Computed values

Compound & Space group & System & Method & Remark & Result \\
\hline
yttrium–tellurium neutral-atom pair in isolation & - & lowest-energy electronic solution found, vs. two non-interacting atoms & scalar-relativistic LDA & not checked against measurements & interaction energy at a separation of 1.4 Å 52.61 eV; interaction energy at a separation of 1.5 Å 35.82 eV; interaction energy at a separation of 1.6 Å 23.82 eV; interaction energy at a separation of 1.8 Å 8.605 eV; interaction energy at a separation of 2 Å 0.678 eV; interaction energy at a separation of 2.2 Å -3.140 eV \\
Y-doped polar orthorhombic (Pca2_1) HfO$_{2}$ with Y on 6.25% of cation sites, compensating vacancies on 1.56% and uncompensated vacancies on 1.56% of the O sites & - & stress-free, single Hf$_{30}$Y$_{2}$O$_{62}$ special quasirandom structure, collective polarization reversal through the nonpolar tetragonal intermediate & r2SCAN+rVV10 & - & anion switching displacement relative to the cations (mean) 0.548 Å; mean effective charge of an anion over its switching displacement -1.94 e \\
bare α-Al2O3(0001) & - & surface O atom (bonded to 3 Al, and to Zn of the adsorbate; 0.2 Å below the adsorbate-free surface's top heavy atom; one of 3 alike) beside reacted ZnEt2 (split into C2H5Zn (on O) and C2H5 (on Al)), coverage 0.73 per nm² & r2SCAN ΔSCF on r2SCAN+rVV10 geometries & its lab check passed, but had no case like this; other products may be lower & binding energy E$_{b}$ of the oxygen 1s level with respect to the vacuum level of the surface without adsorbates (calibrated to one measured line) 535.70 eV; binding energy offset of the oxygen 1s photoemission peak from the substrate's own peak 0.36 eV; initial-state contribution to the substrate-referenced oxygen 1s binding-energy shift 0.17 eV; final-state component of the O 1s CLS (referenced to the substrate line) 0.19 eV \\
the reaction CH3CHCHC* → CH3CCHC* + H* on Co(0001) & - & - & r2SCAN+rVV10//rev-vdW-DF2 & the same calculation in rev-vdW-DF2 missed its lab check & E$_{TS}$ − E$_{IS}$, with the adsorbed reactant as initial state 0.61 eV \\
4H-SiC & P6$_{3}$mc, #186 & P$_\text{Si}$-O$_\text{i}$ pair, lowest-energy configuration for each charge state & HSE06 & not checked against measurements & relaxation volume (charge state -1, electron reservoir at the VBM) 7.0 Å³; relaxation volume of the defect with charge -1, electron chemical potential at the CBM 6.7 Å³; change in formation energy per unit tensile biaxial strain in the (001) plane for charge state -1 with the Fermi level at the valence band maximum -140 meV/%; dE_f/dε for uniaxial stress ∥ [100] (ε > 0 in tension, q = -1, E$_{F}$ = E$_{VBM}$, min. over orientations) -63 meV/%; maximum strain derivative of the defect formation energy over orientations, uniaxial tension along [100], charge state -1, Fermi level at the VBM -41 meV/% \\
amorphous In2O3 & - & O atom (neighbours In at 2.16 Å (which has 5 O), In at 2.16 Å (5 O), In at 2.17 Å (5 O), In at 2.24 Å (7 O)), defect-free, quenched sample 1, rearranged to a lower form, 1 eV broadening, energy scale calibrated to ZnO's measured peak & r2SCAN with half a core hole & such values missed their lab check; a learned potential made the glass & oxygen K-edge XAS onset (0.25 Mb cross-section threshold) 531.50 eV; centre of gravity of the oxygen K-edge X-ray absorption spectrum over 528–548 eV 538.56 eV; location of the 1st of 2 maxima in the O K-edge absorption cross-section 533.4 eV; hν at the 2nd of 2 O K-edge absorption maxima 540.2 eV \\
nonpolar layered hexagonal Al$_{0.67}$Sc$_{0.33}$N in which the layers are held flat, zinc substitutes for 6.25% of the cations and 2.08% of the nitrogen sites are left empty to compensate & - & zero stress, one Al$_{29}$Sc$_{16}$Zn$_{3}$N$_{47}$ special quasirandom structure (SQS) & r2SCAN+rVV10 & - & N effective coordination number 4.6; mean bond distance of N to its bonded neighbours 2.016 Å \\
reaction RuO(tmm)* → RuO* + tmm* on Ru(0001) & - & tmm: trimethylenemethane & rev-vdW-DF2 & this method missed its lab check & E$_{TS}$ − E$_{IS}$, with the adsorbed reactant as initial state 0.72 eV \\
ZnCl + rearranged NiPr$_{2}$⁺ + 2e⁻ channel in the electron ionization of gas-phase ZnCl(NiPr$_{2}$) & - & - & ωB97M-V//ωB97X-D3(BJ) & not checked against measurements & thermochemical threshold at 0 K 8.12 eV \\
the gas-phase dissociative electron attachment e⁻ + Nb(O)Me2 → Nb(O)Me + CH3⁻ & - & - & r2SCAN-D4//ωB97X-D3(BJ) & not checked against measurements & thermochemical threshold at 0 K 2.98 eV \\
gaseous OsO3F & - & name: fluorotrioxoosmium & CCSD(T)//ωB97X-D3(BJ) & not checked against measurements; a large triples correction & vertical ionization potential 9.73 eV \\
GaMe3 adsorbed on chlorinated monoclinic HfO2(-111), with 2.3 terminal Cl and 6.9 bridging Cl per nm² & - & coverage 0.76 per nm², intact & rev-vdW-DF2//r2SCAN+rVV10 & not checked against measurements & E$_{ads}$ (negative for stable adsorption) -0.44 eV \\
adsorbate-free W(110) surface & - & ordered monolayer of the thiol C7H8S (R-SH → RS* + ½ H2, R = benzyl), areal density 4.04 nm⁻², 2-molecule supercell & BEEF-vdW on rev-vdW-DF2 geometries & not checked against measurements & average reaction energy per adsorbate (uncoated surface and gas as reference, negative = favourable) -2.41 eV; work function Φ of the uncoated substrate 5.07 eV \\
non-crystalline In-Zn oxide of metal composition In:Zn = 1:2 & - & O atom (bonded to 2 In and 3 Zn at 2.07 to 2.60 Å), non-defective cell, melt-quench realization 1 & HSE06 on r2SCAN geometries & such values missed their lab check; a learned potential made the glass & NQCC C_Q for ¹⁷O -2.78 MHz \\
Si(001)-(2×1) with no spectator adsorbates around the reaction site & - & reaction GeH2* → GeH* + H* (decomposition of an adsorbed fragment; the group's H moves to a surface Si atom that is bonded to its site) bridging neighbouring atoms of two dimers in one row (Si and Si), 2.36 nm² supercell & r2SCAN+rVV10 & not checked against measurements & reaction energy to the product at the most stable site found -0.74 eV \\
Si$_{3}$N$_{4}$ on (001) silicon & - & Si atom (bonded to 1 H at 1.50 Å and 4 N at 1.78 to 1.91 Å; bonded to the added H; 1.5 Å into the amorphous Si3N4 from the interface) at interstitial H (charge -1; 1.1 Å into the amorphous Si3N4 from the interface) in a stack & HSE06 ΔSCF & atoms' shifts narrowly missed their lab check; one small model of the interface; the frozen core made Si's shifts 12% too large in test molecules; includes this model's interface dipole & silicon 2p core-electron binding energy relative to its average inside the Si with the defect absent 1.38 eV \\